Relaxed structures from a DFT study of an extra O atom in amorphous Ti35Si22N43

They can include metastable forms, forms that only their symmetry keeps from distorting, and reference structures, such as a clean host or a free molecule. Many lattices were held, and may come from another functional. Learned potentials proposed many of the starting structures, and made any amorphous part.

A cell of the glass with one added O atom (50 N, 1 O, 26 Si and 40 Ti atoms), relaxed in r2SCAN:
117
Lattice="11.0478 -0.1079 -0.0498 -0.1122 11.6351 0.0535 -0.0484 0.055 11.3222" pbc="T T T"
Si 8.18 5.777 0.048
N 8.726 0.742 0.18
N 3.937 10.213 0.153
N 8.18 7.461 0.447
Ti 5.883 3.142 0.498
Si 6.658 8.414 0.479
N 4.072 3.644 0.558
Si 10.851 4.655 0.667
N 5.196 1.247 0.937
Ti 3.257 1.92 0.992
N 9.152 4.783 1.098
Si 3.545 5.111 1.321
Si 0.345 6.936 1.342
Ti 9.826 8.804 1.323
Ti 9.611 0.554 1.845
Si 1.268 3.386 1.838
N 3.449 8.233 1.983
N 2.113 10.994 1.997
N 6.176 8.483 2.091
N 4.829 5.812 2.242
Ti 3.922 10.19 2.162
N 10.462 10.441 2.297
N 6.489 3.369 2.406
N 2.332 4.707 2.511
Ti 9.188 6.401 2.585
Si 4.875 7.5 2.583
Ti 1.613 8.727 2.578
Ti 5.421 1.618 2.838
N 9.756 2.263 2.791
N 8.243 -0.066 2.944
Ti 8.466 3.795 2.962
N 3.578 1.899 3.103
Si 5.926 4.856 3.14
Si 0.78 11.368 3.074
N 9.082 8.257 3.249
N 7.363 5.802 3.251
N 5.131 11.228 3.3
Si 0.316 1.968 3.611
Ti 0.877 5.736 3.69
Ti 7.143 7.971 3.946
Si 6.737 11.322 3.897
Ti 9.133 10.103 3.982
Ti 2.561 3.313 4.084
N 9.916 5.63 4.249
N 1.429 7.506 4.198
N 3.055 9.836 4.248
N 5.13 7.751 4.287
Ti 3.429 0.392 4.465
N 6.755 1.27 4.518
Ti 8.836 1.544 4.484
N 7.094 9.885 4.754
N 8.443 3.386 4.977
Ti 4.995 9.736 4.994
Ti 3.26 7.79 5.062
Si 1.508 10.244 5.051
Ti 7.969 5.292 5.15
Ti 9.69 7.596 5.153
N 1.254 4.293 5.267
Si 4.875 4.548 5.35
N 3.899 5.966 5.71
N 7.749 7.268 5.837
Si 5.744 1.349 5.904
N 9.652 9.581 5.896
N 4.716 11.521 5.96
Ti 10.655 5.008 6.067
Si 1.029 7.398 6.071
Ti 0.777 2.516 6.187
Ti 5.636 7.065 6.275
Si 9.591 11.402 6.335
Si 3.719 2.61 6.414
N 4.197 8.839 6.522
Ti 7.77 9.114 6.687
Ti 2.434 5.314 6.752
Si 1.498 0.083 6.895
Ti 8.478 3.035 7.012
N 6.931 1.435 7.184
N 10.53 3.358 7.187
Si 6.447 4.681 7.257
Ti 0.087 9.401 7.251
Ti 4.48 10.62 7.632
Ti 8.335 6.434 7.716
Si 7.511 11.543 7.715
N 6.392 10.203 7.794
Ti 3.229 7.897 7.941
Si -0.099 6.892 8.074
N 5.197 7.232 8.231
Ti 5.61 2.408 8.46
N 2.858 5.906 8.605
N 8.087 8.259 8.562
N 5.424 4.404 8.73
Si 2.153 10.167 8.707
Ti 2.885 1.043 8.923
Ti 10.219 4.373 8.933
N 4.726 0.516 9.036
Ti 6.219 8.617 9.088
N 8.182 0.18 9.221
N 8.931 2.957 9.246
Ti 7.386 4.211 9.488
Ti 4.59 5.994 9.634
N 8.742 5.744 9.732
Ti 9.47 7.825 9.895
Si -0.14 10.169 9.905
Si 8.209 1.666 10.074
Ti 1.616 6.057 10.107
N 6.62 2.368 10.214
N 0.386 4.567 10.439
Si 8.18 10.899 10.714
N 2.434 1.159 10.762
N 5.428 7.734 10.756
N 9.414 9.758 10.824
Ti 5.14 11.54 10.88
Si 1.018 8.461 10.981
N 6.7 10.072 11.009
O 6.68 5.017 11.239
Ti 3.538 8.233 11.236
N 3.181 6.189 11.299
Ti 1.995 10.934 11.295

A cell of the glass after its guest was taken out (50 N, 26 Si and 40 Ti atoms), relaxed in r2SCAN:
116
Lattice="11.0478 -0.1079 -0.0498 -0.1122 11.6351 0.0535 -0.0484 0.055 11.3222" pbc="T T T"
Si 8.078 5.72 0.025
N 8.731 0.742 0.181
N 3.935 10.207 0.153
N 8.181 7.443 0.434
Ti 5.883 3.036 0.53
Si 6.664 8.403 0.478
N 4.097 3.635 0.559
Si 10.836 4.655 0.659
N 5.193 1.229 0.944
Ti 3.244 1.921 0.995
N 9.136 4.776 1.091
Si 3.556 5.101 1.312
Si 0.339 6.935 1.332
Ti 9.822 8.803 1.327
Ti 9.609 0.556 1.849
Si 1.268 3.395 1.829
N 3.45 8.228 1.984
N 2.107 10.988 1.992
N 6.178 8.482 2.09
N 4.842 5.81 2.227
Ti 3.921 10.191 2.163
N 10.456 10.443 2.3
N 6.51 3.381 2.396
N 2.337 4.71 2.503
Ti 9.175 6.399 2.556
Si 4.879 7.499 2.583
Ti 1.615 8.722 2.573
N 9.763 2.262 2.799
N 8.236 -0.056 2.946
Ti 5.407 1.625 2.875
Ti 8.478 3.804 2.962
N 3.561 1.894 3.102
Si 5.933 4.856 3.135
Si 0.778 11.365 3.072
N 9.071 8.258 3.239
N 7.36 5.814 3.255
N 5.125 11.233 3.309
Si 0.324 1.969 3.61
Ti 0.872 5.737 3.673
Ti 7.14 7.971 3.945
Si 6.733 11.326 3.904
Ti 9.127 10.104 3.981
Ti 2.56 3.321 4.079
N 9.909 5.629 4.226
N 1.424 7.503 4.195
N 3.052 9.837 4.248
N 5.128 7.75 4.288
Ti 3.429 0.389 4.473
N 6.754 1.274 4.53
Ti 8.834 1.544 4.484
N 7.09 9.886 4.755
N 8.452 3.387 4.983
Ti 4.991 9.738 4.994
Ti 7.968 5.292 5.149
Ti 9.69 7.597 5.139
Ti 3.256 7.792 5.059
Si 1.506 10.247 5.054
N 1.254 4.307 5.254
Si 4.885 4.559 5.36
N 3.897 5.971 5.712
N 7.752 7.27 5.833
Si 5.745 1.356 5.919
N 9.653 9.582 5.889
N 4.714 11.528 5.97
Ti 10.65 5.01 6.052
Si 1.024 7.397 6.063
Ti 0.796 2.525 6.181
Ti 5.634 7.074 6.283
Si 9.587 11.402 6.336
Si 3.728 2.627 6.418
N 4.186 8.847 6.52
Ti 2.431 5.311 6.748
Ti 7.771 9.115 6.687
Si 1.491 0.089 6.896
Ti 8.48 3.041 7.012
N 6.931 1.444 7.198
N 10.54 3.354 7.175
Si 6.463 4.701 7.281
Ti 0.082 9.398 7.251
Ti 4.483 10.624 7.637
Ti 8.368 6.44 7.703
Si 7.509 11.545 7.72
N 6.392 10.201 7.8
Ti 3.205 7.905 7.93
Si -0.078 6.891 8.08
N 5.161 7.258 8.236
Ti 5.616 2.432 8.475
N 2.839 5.916 8.599
N 8.095 8.255 8.564
Si 2.147 10.177 8.702
N 5.453 4.433 8.775
Ti 2.889 1.049 8.931
Ti 10.242 4.365 8.916
N 4.731 0.524 9.039
Ti 6.233 8.605 9.087
N 8.18 0.182 9.226
N 8.948 2.955 9.237
Ti 7.432 4.241 9.511
Ti 4.572 5.992 9.621
N 8.762 5.754 9.694
Ti 9.457 7.794 9.923
Si 10.901 10.05 9.858
Si 8.225 1.671 10.073
Ti 1.61 6.057 10.117
N 6.65 2.4 10.22
N 0.388 4.561 10.438
Si 8.179 10.898 10.717
N 2.421 1.158 10.766
N 5.432 7.719 10.76
N 9.408 9.751 10.828
Ti 5.145 11.524 10.877
Si 1.023 8.462 10.98
N 6.7 10.065 11.008
Ti 3.543 8.228 11.24
N 3.182 6.178 11.294
Ti 1.992 10.929 11.294

A cell of the glass after its guest was taken out (50 N, 26 Si and 40 Ti atoms), relaxed in r2SCAN:
116
Lattice="11.0478 -0.1079 -0.0498 -0.1122 11.6351 0.0535 -0.0484 0.055 11.3222" pbc="T T T"
Si 8.062 5.737 0.015
N 8.742 0.724 0.192
N 3.926 10.182 0.186
N 8.138 7.452 0.446
Ti 5.922 3.024 0.547
N 4.133 3.632 0.532
Si 6.634 8.415 0.498
Si 10.84 4.766 0.72
N 5.208 1.233 0.96
Ti 3.273 1.931 0.988
N 9.132 4.832 1.091
Si 0.408 7.164 1.115
Si 3.579 5.087 1.293
Ti 9.769 8.851 1.402
Si 1.242 3.378 1.807
Ti 9.571 0.587 1.879
N 3.409 8.204 2.003
N 2.058 10.943 1.963
N 6.131 8.5 2.104
N 4.84 5.803 2.232
Ti 3.885 10.169 2.191
N 10.404 10.494 2.324
N 6.542 3.39 2.407
N 2.352 4.68 2.455
Ti 9.161 6.426 2.499
Si 4.851 7.49 2.604
Ti 1.619 8.634 2.75
N 9.756 2.273 2.843
Ti 5.395 1.643 2.899
N 8.198 -0.032 2.966
Ti 8.546 3.884 3.033
N 3.531 1.888 3.094
Si 5.952 4.861 3.131
Si 0.765 11.367 3.058
N 7.349 5.862 3.259
N 9.057 8.277 3.257
N 5.094 11.236 3.319
Ti 0.814 5.696 3.459
Si 0.333 1.986 3.624
Si 6.699 11.332 3.923
Ti 7.128 7.967 3.95
Ti 9.092 10.117 4.012
Ti 2.568 3.355 4.066
N 9.86 5.583 4.161
N 1.446 7.351 4.245
N 5.112 7.747 4.305
N 3.028 9.806 4.253
Ti 3.432 0.392 4.484
Ti 8.808 1.555 4.506
N 6.724 1.28 4.554
N 7.07 9.895 4.78
N 8.455 3.388 5.035
Ti 4.974 9.725 5.025
Ti 9.685 7.573 5.134
Ti 3.255 7.76 5.118
Si 1.482 10.256 5.055
N 1.238 4.356 5.218
Ti 7.916 5.298 5.167
Si 4.907 4.544 5.361
N 3.917 5.949 5.731
N 7.747 7.268 5.846
N 9.648 9.564 5.901
Si 5.732 1.347 5.952
Ti 10.63 4.996 6.003
N 4.678 11.526 5.995
Si 1.013 7.334 6.079
Ti 0.826 2.559 6.171
Ti 5.633 7.064 6.305
Si 9.603 11.406 6.329
Si 3.723 2.629 6.428
N 4.198 8.82 6.555
Ti 7.778 9.105 6.697
Ti 2.459 5.259 6.758
Si 1.296 0.091 6.905
Ti 8.503 3.033 7.032
N 6.947 1.425 7.21
N 10.573 3.375 7.181
Si 6.48 4.679 7.302
Ti 0.086 9.355 7.267
Ti 8.385 6.427 7.712
Ti 4.522 10.611 7.671
Si 7.54 11.536 7.733
N 6.424 10.191 7.81
Ti 3.19 7.889 7.983
Si -0.076 6.871 8.097
N 5.188 7.23 8.251
Ti 5.637 2.415 8.494
N 2.873 5.864 8.595
N 8.116 8.247 8.58
Si 2.178 10.256 8.606
N 5.47 4.411 8.786
Ti 2.9 1.05 8.895
Ti 10.266 4.357 8.937
N 4.754 0.529 9.045
Ti 6.233 8.591 9.099
N 8.212 0.162 9.241
N 8.981 2.939 9.249
Ti 7.463 4.23 9.518
Ti 4.589 5.97 9.633
N 8.779 5.757 9.705
Ti 9.468 7.808 9.938
Si 10.846 10.216 9.854
Si 8.252 1.656 10.082
Ti 1.62 6.031 10.092
Si 1.246 8.539 10.094
N 6.685 2.396 10.238
N 0.377 4.591 10.5
Si 8.184 10.879 10.738
N 2.493 1.12 10.756
N 5.407 7.738 10.769
N 9.433 9.728 10.861
Ti 5.117 11.517 10.892
N 6.697 10.07 11.027
N 3.184 6.176 11.294
Ti 3.527 8.198 11.25
Ti 1.996 10.917 11.274

A cell of the glass with one added O atom (50 N, 1 O, 26 Si and 40 Ti atoms), relaxed in r2SCAN:
117
Lattice="11.0478 -0.1079 -0.0498 -0.1122 11.6351 0.0535 -0.0484 0.055 11.3222" pbc="T T T"
N 3.276 6.136 0.035
Si 8.095 5.792 0.059
N 8.771 0.729 0.241
N 3.938 10.175 0.232
Ti 5.931 3.251 0.517
N 8.164 7.479 0.499
N 4.067 3.625 0.59
Si 6.655 8.436 0.554
Si 10.826 4.749 0.772
N 5.211 1.218 0.981
Ti 3.305 1.913 1.033
N 9.109 4.821 1.119
Si 0.412 7.14 1.185
Si 3.557 5.087 1.36
Ti 9.777 8.827 1.439
Ti 9.608 0.583 1.925
Si 1.22 3.349 1.856
N 3.417 8.202 2.044
N 2.085 10.951 2.017
N 6.137 8.481 2.155
Ti 3.898 10.156 2.228
N 4.801 5.791 2.326
N 6.52 3.376 2.449
N 10.427 10.471 2.355
N 2.319 4.658 2.497
Ti 9.174 6.406 2.55
Si 4.85 7.48 2.656
Ti 1.637 8.607 2.813
Ti 5.444 1.61 2.855
N 9.756 2.278 2.907
N 8.232 -0.04 3.022
Ti 8.527 3.895 3.024
N 3.593 1.894 3.135
Si 0.776 11.351 3.106
Si 5.935 4.849 3.187
N 7.352 5.83 3.301
N 9.079 8.255 3.305
N 5.116 11.212 3.352
Ti 0.804 5.667 3.527
Si 0.328 1.959 3.691
Ti 7.141 7.943 3.994
Si 6.719 11.308 3.957
Ti 2.55 3.319 4.098
Ti 9.118 10.101 4.055
N 9.863 5.506 4.238
N 1.47 7.326 4.299
N 3.046 9.787 4.31
N 5.127 7.735 4.355
Ti 3.451 0.391 4.506
Ti 8.817 1.504 4.538
N 6.738 1.26 4.577
N 7.087 9.872 4.817
O 8.393 3.316 5.058
Ti 4.99 9.707 5.072
Si 1.502 10.242 5.099
Ti 7.987 5.277 5.198
Ti 9.7 7.55 5.165
Ti 3.275 7.744 5.189
N 1.267 4.332 5.29
Si 4.917 4.521 5.4
N 3.949 5.934 5.792
N 7.77 7.237 5.884
N 9.667 9.545 5.945
Si 5.75 1.32 5.978
N 4.698 11.498 6.032
Ti 10.689 5.015 6.104
Si 1.036 7.323 6.139
Ti 0.823 2.548 6.225
Ti 5.665 7.04 6.346
Si 3.741 2.591 6.438
Si 9.617 11.393 6.363
N 4.248 8.787 6.621
Ti 7.799 9.079 6.727
Ti 2.491 5.263 6.835
Si 1.322 0.074 6.952
Ti 8.507 3.006 7.124
N 6.966 1.396 7.234
N 10.534 3.373 7.188
Si 6.48 4.648 7.296
Ti 0.107 9.347 7.306
Ti 4.552 10.585 7.715
Ti 8.369 6.393 7.765
Si 7.571 11.52 7.778
N 6.459 10.176 7.851
Ti 3.287 7.835 8.076
Si -0.037 6.875 8.178
N 5.281 7.156 8.315
Ti 5.651 2.365 8.523
N 8.145 8.237 8.608
N 5.439 4.326 8.715
N 2.963 5.811 8.665
Si 2.208 10.221 8.656
Ti 2.914 1.024 8.933
Ti 10.239 4.37 9.019
N 4.765 0.497 9.082
Ti 6.25 8.587 9.141
N 8.227 0.161 9.289
N 8.981 2.929 9.288
Ti 7.388 4.202 9.542
N 8.791 5.736 9.778
Ti 4.754 5.938 9.796
Si 10.871 10.201 9.885
Ti 9.485 7.832 9.95
Si 8.249 1.655 10.137
Ti 1.699 5.991 10.116
Si 1.252 8.502 10.143
N 6.666 2.365 10.285
N 0.385 4.599 10.553
N 2.519 1.098 10.791
N 5.434 7.776 10.811
Si 8.211 10.885 10.79
N 9.459 9.729 10.897
Ti 5.123 11.525 10.945
N 6.722 10.089 11.095
N 6.528 5.066 11.163
Ti 3.553 8.197 11.267
Ti 2.012 10.908 11.317

A cell of the glass after its guest was taken out (50 N, 26 Si and 40 Ti atoms), relaxed in r2SCAN:
116
Lattice="11.0478 -0.1079 -0.0498 -0.1122 11.6351 0.0535 -0.0484 0.055 11.3222" pbc="T T T"
N 3.277 6.143 0.039
Si 8.072 5.823 0.053
N 3.931 10.175 0.222
N 8.742 0.736 0.279
Ti 5.866 3.246 0.473
N 8.159 7.505 0.489
N 4.008 3.622 0.569
Si 6.646 8.451 0.55
Si 10.843 4.781 0.794
N 5.176 1.213 0.961
Ti 3.264 1.899 1.027
N 9.118 4.869 1.104
Si 0.416 7.167 1.201
Si 3.536 5.087 1.367
Ti 9.775 8.849 1.442
Si 1.204 3.337 1.868
Ti 9.601 0.616 1.966
N 3.418 8.217 2.038
N 2.084 10.977 2.013
N 6.129 8.492 2.151
Ti 3.901 10.173 2.222
N 4.783 5.793 2.33
N 6.447 3.375 2.396
N 10.422 10.498 2.352
N 2.306 4.649 2.516
Ti 9.194 6.415 2.571
Si 4.845 7.484 2.652
Ti 5.421 1.602 2.833
Ti 8.376 3.841 2.778
Ti 1.651 8.621 2.827
N 9.656 2.357 2.979
N 8.245 -0.032 3.064
N 3.578 1.889 3.138
Si 0.772 11.383 3.098
Si 5.918 4.853 3.199
N 7.356 5.819 3.249
N 9.084 8.262 3.306
N 5.126 11.226 3.364
Ti 0.799 5.657 3.564
Si 0.256 2.003 3.695
Ti 7.146 7.942 3.99
Si 6.723 11.334 3.986
Ti 2.54 3.3 4.117
Ti 9.13 10.107 4.06
N 9.863 5.519 4.247
N 1.472 7.327 4.302
N 3.048 9.789 4.3
N 5.132 7.725 4.354
Ti 3.456 0.393 4.514
N 6.76 1.329 4.568
Ti 8.816 1.49 4.615
N 7.085 9.874 4.821
Ti 7.999 5.25 5.139
Ti 4.988 9.71 5.058
Si 1.501 10.245 5.087
Ti 9.709 7.55 5.17
Ti 3.278 7.734 5.201
N 1.229 4.297 5.301
Si 4.921 4.513 5.39
N 3.946 5.918 5.799
N 7.779 7.203 5.859
N 9.679 9.54 5.941
Si 5.784 1.342 5.989
N 4.754 11.505 6.022
Ti 10.638 4.969 6.113
Si 1.033 7.297 6.134
Ti 0.748 2.514 6.231
Ti 5.683 7.011 6.332
Si 3.745 2.573 6.444
Si 9.654 11.381 6.397
N 4.264 8.789 6.617
Ti 7.809 9.069 6.71
Ti 2.481 5.249 6.835
Si 1.361 0.061 6.946
N 7.017 1.372 7.234
Ti 8.59 2.929 7.237
Si 6.567 4.541 7.225
N 10.589 3.374 7.305
Ti 0.129 9.332 7.305
Ti 4.571 10.585 7.699
Ti 8.395 6.399 7.769
Si 7.599 11.497 7.798
N 6.475 10.169 7.859
Ti 3.311 7.818 8.069
Si -0.035 6.864 8.179
N 5.312 7.14 8.298
Ti 5.669 2.349 8.505
N 8.157 8.236 8.595
Si 2.231 10.208 8.65
N 5.493 4.324 8.668
N 2.979 5.793 8.658
Ti 2.909 1.016 8.923
N 4.765 0.5 9.067
Ti 10.253 4.394 9.062
Ti 6.267 8.579 9.131
N 8.25 0.17 9.307
N 8.992 2.945 9.365
Ti 7.393 4.21 9.544
N 8.774 5.76 9.78
Ti 4.774 5.928 9.78
Si 10.87 10.213 9.874
Ti 9.485 7.838 9.956
Ti 1.718 5.997 10.113
Si 1.252 8.504 10.098
Si 8.24 1.657 10.17
N 6.649 2.356 10.274
N 0.41 4.623 10.586
N 2.496 1.092 10.775
N 5.436 7.782 10.8
Si 8.213 10.894 10.809
N 9.464 9.74 10.895
Ti 5.114 11.522 10.933
N 6.719 10.102 11.099
N 6.516 5.071 11.164
Ti 3.558 8.199 11.251
Ti 2 10.907 11.309
